Computed values

We ran a mean-field microkinetic model on RPBE//rev-vdW-DF2 (worse than guessing on published processes) on the thermal ALD cycle Ru(dmbd)(CO)₃ / purge / N₂H₄ / purge for Ru on Ru(10-15) (doses: 10 Pa for 2 s then 100 Pa for 10 s, with 5 s purges, dmbd: 2,3-dimethylbutadiene) (remark: this model missed its lab check; every site acts as a step edge in the model; the model has no sink for the precursor's carbon, so any that stays limits growth; no growth of Ru; that may be false, as this functional puts deposition too far uphill; a gap in growth may be false, as a full layer can jam in the model) and found that its net growth per cycle (GPC) of Ru at 200 °C is 0.00 atoms/nm².

We ran a mean-field microkinetic model on rev-vdW-DF2 (worse than guessing on published processes) on thermal ALD of RuSi on Ru/Si-terminated CsCl-type RuSi(110) from Ru(C6H6)(chd), then SiH2I2 (doses: 10 Pa for 2 s then 100 Pa for 10 s, with 5 s purges, chd: 1,3-cyclohexadiene) (remark: this model missed its lab check; growth from the precursor alone may be false; the model has no sink for the precursor's carbon, so any that stays limits growth; some by-products' volatility is assumed; no growth of RuSi, with solid SiC favoured; that may be false, as this functional puts deposition too far uphill) and found that its net growth per cycle (GPC) of Ru at 100 °C is 0.00 atoms/nm², its net growth per cycle (GPC) of Si at 100 °C is 0.00 atoms/nm², its net growth per cycle (GPC) of Ru at 200 °C is 0.00 atoms/nm², its net growth per cycle (GPC) of Si at 200 °C is 0.00 atoms/nm², its net growth per cycle (GPC) of Ru at 300 °C is 0.00 atoms/nm² and its net growth per cycle (GPC) of Si at 300 °C is 0.00 atoms/nm².